Computed values

With PBEsol, we obtain for the vacancy-C pair (Va(Al)–C(i)) in Al3 V1 (I4/mmm) (D022-type structure, Al vacancy at 4d) (remark: not checked against measurements) a relative formation energy of C (most stable site = 0) under extreme Al-rich conditions, at which a native defect forms at no energy cost of 1.73 eV, a relative formation energy of C (most stable site = 0) under extreme V-rich conditions, at which a native defect forms at no energy cost of 0.98 eV and a defect formation energy relative to the lowest-energy C site, with chemical potentials halfway between their extremes of 1.35 eV.
Calculations on the vacancy-C pair (V(Rh)–C(i)) in Rh (Fm-3m) with PBEsol (remark: not checked against measurements) yield a formation energy above that of the most favorable C site of 1.56 eV.
Calculations on an additional atom of carbon in Co1 Si2 (Fm-3m) (occupying a Co site after displacing its Co atom) with r2SCAN (remark: not checked against measurements; probably only metastable against splitting into two defects) yield a relative formation energy of C (most stable site = 0) under extreme Co-rich conditions, at which a native defect forms at no energy cost of 0.34 eV, a relative formation energy of C (most stable site = 0) under extreme Si-rich conditions, at which a native defect forms at no energy cost of 1.28 eV and a defect formation energy relative to the lowest-energy C site, with chemical potentials halfway between their extremes of 0.81 eV.